Computed values

MoRu2Al intermetallic in #225
functional: GGA-PBEsol
D(E) averaged from about 0.2 eV below to about 0.2 eV above EF: 0.908 states/eV per atom
mean carrier speed at the Fermi energy: 2.495 10⁵ m/s
polycrystalline shear modulus in the Voigt-Reuss-Hill approximation: 95.86 GPa
VRH-averaged elastic modulus E: 256.5 GPa
stiffness matrix element C11: 355.2 GPa
stiffness matrix element C12: 217.7 GPa

(110)-oriented ordered Ta0.75Nb0.25C surface in #123, 6.7 Å thick layer
functional: GGA-PBE
D(E) averaged from about 0.2 eV below to about 0.2 eV above EF: 0.362 states/eV per atom